DFT results

CrNi9Sn2 intermetallic [P4/mmm]; DFT-r2SCAN; minimum Cr–Ni interatomic distance 2.47 Å; smallest nickel–nickel separation d_min 2.47 Å; minimum Ni–Sn interatomic distance 2.58 Å
C7H6AgF3N4O3S [P21]; r²SCAN+rVV10; electron effective mass m_e* along the c direction 1.1 m_e; electron effective mass along [010] 2.6 m_e; m_e* along a 20 m_e
Mn5Ga6 intermetallic [C2/m]; DFT-r2SCAN; (ρλ)_max (worst transport axis) 23.0 ×10⁻¹⁶ Ω m²
magnesium cobalt antimonide (Mg4Co7Sb6) [Im-3m]; DFT-r2SCAN; Co-3d N(E_F) per eV per Co atom 0.41; Sb-5s N(E_F) per eV per Sb atom 0.012; Sb-5p N(E_F) per eV per Sb atom 0.12